DFT results

## In$_{4}$RhCa (Pmma), r2SCAN structure, axes b < c < a
PBEsol results
specific Sharvin conductance, (001) plane: 0.221 ×10¹⁵ S/m²
specific Sharvin conductance, (100) plane: 0.217 ×10¹⁵ S/m²
specific Sharvin conductance, (010) plane: 0.320 ×10¹⁵ S/m²
specific Sharvin conductance, (110) plane: 0.302 ×10¹⁵ S/m²
specific Sharvin conductance, (101) plane: 0.231 ×10¹⁵ S/m²
specific Sharvin conductance, (011) plane: 0.310 ×10¹⁵ S/m²

## ZnHf$_{5}$Sb$_{3}$ (P6$_{3}$/mcm), r2SCAN structure
r2SCAN results
specific Sharvin conductance, (0001) plane: 0.286 ×10¹⁵ S/m²
specific Sharvin conductance, (10$\bar{1}$0) plane: 0.271 ×10¹⁵ S/m²
specific Sharvin conductance, (11$\bar{2}$0) plane: 0.272 ×10¹⁵ S/m²
specific Sharvin conductance, (10$\bar{1}$1) plane: 0.298 ×10¹⁵ S/m²

## PtScP (Pnma), r2SCAN structure, axes b < a < c
HSE06 results
remark: its Fermi surface is small, so slight doping could change this greatly
specific Sharvin conductance, (111) plane: 0.0527 ×10¹⁵ S/m²

## CuZrSi (Pnma), r2SCAN structure, axes b < a < c
LAK results
specific Sharvin conductance, (111) plane: 0.367 ×10¹⁵ S/m²

## IrZr$_{2}$ (I4/mcm), r2SCAN structure
HSE06 results
remark: the lattice has imaginary phonons at 295 K in one or more functionals
specific Sharvin conductance, (001) plane: 0.466 ×10¹⁵ S/m²
specific Sharvin conductance, (100) plane: 0.501 ×10¹⁵ S/m²
specific Sharvin conductance, (110) plane: 0.492 ×10¹⁵ S/m²
specific Sharvin conductance, (101) plane: 0.499 ×10¹⁵ S/m²
specific Sharvin conductance, (111) plane: 0.502 ×10¹⁵ S/m²

## Ag$_{7}$Ca$_{2}$ (Cmcm), r2SCAN structure, axes b < a < c
PBEsol results
specific Sharvin conductance, (001) plane: 0.480 ×10¹⁵ S/m²
specific Sharvin conductance, (100) plane: 0.428 ×10¹⁵ S/m²
specific Sharvin conductance, (010) plane: 0.418 ×10¹⁵ S/m²
specific Sharvin conductance, (110) plane: 0.421 ×10¹⁵ S/m²
specific Sharvin conductance, (101) plane: 0.449 ×10¹⁵ S/m²
specific Sharvin conductance, (011) plane: 0.432 ×10¹⁵ S/m²

## Zn$_{2}$BaSi$_{2}$ (I4/mmm), r2SCAN structure
LAK results
specific Sharvin conductance, (001) plane: 0.194 ×10¹⁵ S/m²
specific Sharvin conductance, (100) plane: 0.263 ×10¹⁵ S/m²
specific Sharvin conductance, (110) plane: 0.248 ×10¹⁵ S/m²
specific Sharvin conductance, (101) plane: 0.256 ×10¹⁵ S/m²
specific Sharvin conductance, (111) plane: 0.247 ×10¹⁵ S/m²

## InCuPt$_{2}$ (P4/mmm), r2SCAN structure
PBEsol results
specific Sharvin conductance, (001) plane: 0.555 ×10¹⁵ S/m²
specific Sharvin conductance, (100) plane: 0.417 ×10¹⁵ S/m²
specific Sharvin conductance, (110) plane: 0.418 ×10¹⁵ S/m²
specific Sharvin conductance, (101) plane: 0.512 ×10¹⁵ S/m²
specific Sharvin conductance, (111) plane: 0.487 ×10¹⁵ S/m²

## YCu2Ge2 (I4/mmm), r2SCAN structure
r2SCAN results
specific Sharvin conductance, (001) plane: 0.414 ×10¹⁵ S/m²
specific Sharvin conductance, (100) plane: 0.418 ×10¹⁵ S/m²
specific Sharvin conductance, (110) plane: 0.403 ×10¹⁵ S/m²
specific Sharvin conductance, (101) plane: 0.421 ×10¹⁵ S/m²
specific Sharvin conductance, (111) plane: 0.407 ×10¹⁵ S/m²

## Cd$_{4}$Cu$_{7}$As (Pnnm), r2SCAN structure, axes c < a < b
LAK results
specific Sharvin conductance, (001) plane: 0.421 ×10¹⁵ S/m²
specific Sharvin conductance, (100) plane: 0.391 ×10¹⁵ S/m²
specific Sharvin conductance, (010) plane: 0.439 ×10¹⁵ S/m²
specific Sharvin conductance, (110) plane: 0.413 ×10¹⁵ S/m²
specific Sharvin conductance, (101) plane: 0.405 ×10¹⁵ S/m²
specific Sharvin conductance, (011) plane: 0.431 ×10¹⁵ S/m²

## fcc calcium
HSE06 results
remark: not checked against measurements
specific Sharvin conductance, (001) plane: 0.602 ×10¹⁵ S/m²
specific Sharvin conductance, (110) plane: 0.575 ×10¹⁵ S/m²
specific Sharvin conductance, (111) plane: 0.567 ×10¹⁵ S/m²
mean ballistic G/A, averaged over all planes: 0.580 ×10¹⁵ S/m²

## NiLu (Pnma), r2SCAN structure, axes b < c < a
PBEsol results
specific Sharvin conductance, (001) plane: 0.402 ×10¹⁵ S/m²
specific Sharvin conductance, (100) plane: 0.559 ×10¹⁵ S/m²
specific Sharvin conductance, (010) plane: 0.645 ×10¹⁵ S/m²
specific Sharvin conductance, (110) plane: 0.651 ×10¹⁵ S/m²
specific Sharvin conductance, (101) plane: 0.472 ×10¹⁵ S/m²
specific Sharvin conductance, (011) plane: 0.562 ×10¹⁵ S/m²

## Ta$_{2}$La$_{3}$N$_{6}$ (I4/mmm), r2SCAN structure
PBEsol results
specific Sharvin conductance, (001) plane: 0.0449 ×10¹⁵ S/m²
specific Sharvin conductance, (100) plane: 0.252 ×10¹⁵ S/m²
specific Sharvin conductance, (110) plane: 0.269 ×10¹⁵ S/m²
specific Sharvin conductance, (101) plane: 0.247 ×10¹⁵ S/m²
specific Sharvin conductance, (111) plane: 0.266 ×10¹⁵ S/m²

## BaCu2Sb2 (P4/nmm), r2SCAN structure
r2SCAN + spin-orbit coupling results
specific Sharvin conductance, (001) plane: 0.147 ×10¹⁵ S/m²
specific Sharvin conductance, (100) plane: 0.462 ×10¹⁵ S/m²
specific Sharvin conductance, (110) plane: 0.397 ×10¹⁵ S/m²
specific Sharvin conductance, (101) plane: 0.430 ×10¹⁵ S/m²
specific Sharvin conductance, (111) plane: 0.385 ×10¹⁵ S/m²

## orthorhombic copper diselenide, r2SCAN structure, axes c < a < b
r2SCAN + spin-orbit coupling results
specific Sharvin conductance, (001) plane: 0.518 ×10¹⁵ S/m²
specific Sharvin conductance, (100) plane: 0.596 ×10¹⁵ S/m²
specific Sharvin conductance, (010) plane: 0.447 ×10¹⁵ S/m²
specific Sharvin conductance, (110) plane: 0.576 ×10¹⁵ S/m²
specific Sharvin conductance, (101) plane: 0.548 ×10¹⁵ S/m²
specific Sharvin conductance, (011) plane: 0.524 ×10¹⁵ S/m²

## Tl$_{2}$Pt$_{3}$ (P6$_{3}$/mmc), r2SCAN structure
r2SCAN + spin-orbit coupling results
specific Sharvin conductance, (0001) plane: 0.0632 ×10¹⁵ S/m²
specific Sharvin conductance, (10$\bar{1}$0) plane: 0.0676 ×10¹⁵ S/m²
specific Sharvin conductance, (11$\bar{2}$0) plane: 0.0694 ×10¹⁵ S/m²
specific Sharvin conductance, (10$\bar{1}$1) plane: 0.0731 ×10¹⁵ S/m²